ScGe2SbSe5 (space group P3m1), sheet, 1 layer | rev-vdW-DF2 | energy of formation: -0.6 eV per atom
LaAlH6 (space group R-3m) | GGA-PBE (remark: doubtful: it includes the strain energy of another functional's geometry) | energy of formation: -0.4 eV per atom